First-principles data

Crystal & Space group & System & Method & Remark & Result \\
\hline
Fe & Im$\bar{3}$m, #229 & (100) cleavage with Sn replacing Fe atoms at the fracture plane, 3.22 Sn per nm² or 1 per 4 primitive cells of the plane, neutral cell, cut between atomic planes 1.39 Å apart & DFT-PBEsol & - & cohesive stress at a rigid separation of 2.2 Å 8.04 GPa \\
LiTaO3 & R3c & cleavage on the (01-12) plane, LiNbO3-type structure, cut between atomic planes 1.03 Å apart, with Li outermost on one side and O on the other & DFT (r2SCAN) & - & cohesive stress at a rigid separation of 0.15 Å 16.1 GPa; cohesive stress at a rigid separation of 0.3 Å 23.1 GPa; cohesive stress at a rigid separation of 0.45 Å 25.2 GPa; cohesive stress at a rigid separation of 0.6 Å 24.6 GPa; cohesive stress at a rigid separation of 0.8 Å 21.5 GPa; cohesive stress at a rigid separation of 1.05 Å 17.3 GPa \\
Cu & Fm$\bar{3}$m, #225 & (100) cleavage with Cd replacing Cu atoms at the fracture plane, 3.92 Cd per nm² or 1 per 4 primitive cells of the plane, neutral cell, cut between atomic planes 1.79 Å apart & DFT (r2SCAN) & - & cohesive stress at a rigid separation of 0.25 Å 15.6 GPa; cohesive stress at a rigid separation of 0.45 Å 19.9 GPa; cohesive stress at a rigid separation of 0.56 Å 20.4 GPa; cohesive stress at a rigid separation of 0.65 Å 20.1 GPa; cohesive stress at a rigid separation of 0.9 Å 17.8 GPa; cohesive stress at a rigid separation of 1.4 Å 11.0 GPa \\
hafnium nitride (HfN) & Fm$\bar{3}$m, #225 & brittle cleavage parallel to the (111) crystallographic plane, cut between atomic planes 1.31 Å apart, with N outermost on one side and Hf on the other & DFT (r2SCAN) & r2SCAN probably overstates the clean faces' magnetism & cohesive stress at a rigid separation of 1.05 Å 50.9 GPa; cohesive stress at a rigid separation of 1.4 Å 38.3 GPa; cohesive stress at a rigid separation of 1.9 Å 21.4 GPa; cohesive stress at a rigid separation of 2.6 Å 7.38 GPa; cohesive stress at a rigid separation of 3.6 Å 2.10 GPa \\
Mo & Im$\bar{3}$m, #229 & (100) cleavage with Li replacing Mo atoms at the fracture plane, 2.52 Li per nm² or 1 per 4 primitive cells of the plane, neutral cell, cut between atomic planes 1.58 Å apart & DFT (r2SCAN) & r2SCAN probably overstates the clean faces' magnetism & cohesive stress at a rigid separation of 0.25 Å 26.7 GPa; cohesive stress at a rigid separation of 0.45 Å 36.0 GPa; cohesive stress at a rigid separation of 0.61 Å 37.8 GPa; cohesive stress at a rigid separation of 0.65 Å 37.7 GPa; cohesive stress at a rigid separation of 0.9 Å 34.5 GPa; cohesive stress at a rigid separation of 1.4 Å 23.5 GPa \\
zirconium silicide (ZrSi$_2$) & Cmcm, #63 & brittle cleavage parallel to the (100) crystallographic plane, C49 structure, axes c < a < b, a cut that shares one atomic plane's atoms between the two sides, with 1 Zr and 1 Si per cell outermost on one side and 1 Zr and 3 Si per cell on the other & DFT (r2SCAN) & r2SCAN probably overstates the clean faces' magnetism; this cut was chosen for its relaxed work, and a flat one may break fewer bonds & cohesive stress at a rigid separation of 0.15 Å 12.7 GPa; cohesive stress at a rigid separation of 0.3 Å 20.5 GPa; cohesive stress at a rigid separation of 0.45 Å 24.5 GPa; cohesive stress at a rigid separation of 0.6 Å 25.6 GPa; cohesive stress at a rigid separation of 0.8 Å 24.4 GPa; cohesive stress at a rigid separation of 1.05 Å 21.1 GPa \\
Cu-Pd compound CuPd & Pm$\bar{3}$m, #221 & brittle cleavage parallel to the (110) crystallographic plane, cut between atomic planes 2.11 Å apart, with Cu and Pd outermost on both sides & DFT (r2SCAN) & - & cohesive stress at a rigid separation of 1.05 Å 16.6 GPa; cohesive stress at a rigid separation of 1.4 Å 11.4 GPa; cohesive stress at a rigid separation of 1.9 Å 5.87 GPa; cohesive stress at a rigid separation of 2.6 Å 2.14 GPa; cohesive stress at a rigid separation of 3.6 Å 0.46 GPa \\
platinum cobalt oxide (PtCoO$_2$) & R$\bar{3}$m, #166 & brittle cleavage parallel to the (0001) crystallographic plane, delafossite structure, cut between atomic planes 2.00 Å apart, with O outermost on one side and Pt on the other & DFT (r2SCAN) & r2SCAN probably overstates the clean faces' magnetism & cohesive stress at a rigid separation of 1.05 Å 21.6 GPa; cohesive stress at a rigid separation of 1.4 Å 11.7 GPa; cohesive stress at a rigid separation of 1.9 Å 4.63 GPa; cohesive stress at a rigid separation of 2.6 Å 1.64 GPa; cohesive stress at a rigid separation of 3.6 Å 0.36 GPa \\